DFT results

Task: estimate the r2SCAN result for an In atom (bonded to 5 O; to 6 O without the defect; 3.07 Å from the defect) at an O vacancy (charge 0; the missing O was bonded to 2 In and 1 Ga; nearest metals In at 1.5 Å, Ga at 1.9 Å, Zn at 3.0 Å, In at 3.1 Å and Ga at 3.4 Å) in amorphous InGaZnO4 of low density (4.75 g/cm³) (remark: such values missed their lab check, which had only other elements; a learned potential made the glass; includes a lasting rearrangement of the glass).
Answer: nuclear quadrupole interaction constant C_Q(¹¹⁵In) 254 MHz and asymmetry parameter η of the electric field gradient tensor 0.23